Computed values

## InGaZnO4 (amorphous), Zn atom (neighbours O at 1.81, 1.82 and 2.05 Å; nearest metal Ga at 2.94 Å; 2.38 Å from the defect) at an O vacancy (charge +1; the missing O was bonded to 2 Ga and 1 Zn; nearest metals Ga at 1.8 Å, Ga at 1.8 Å, Zn at 2.4 Å, Ga at 3.9 Å and In at 3.9 Å)
r²SCAN results
remark: a learned potential made the glass; this form is never the stable one in HSE06
net s spin on the atom (in its PAW sphere): -0.002 electrons
net p spin on the atom (in its PAW sphere): 0.003 electrons
net d spin on the atom (in its PAW sphere): 0.008 electrons